Simulation summary

[HSE06] bixbyite diindium trioxide in Ia-3, Ga at the In position, charge +1, spin 1/2, on the In site with 6 O at a mean 2.18 Å, about C1 symmetry, nucleus: In with 6 O at 2.12 to 2.23 Å, 2.23 Å from the atom with the most spin (remark: the isotropic part lacks core polarization): principal ¹¹⁵In hyperfine value (smallest in size) = -165 MHz, principal ¹¹⁵In hyperfine value (middle in size) = -168 MHz, principal ¹¹⁵In hyperfine value (largest in size) = -180 MHz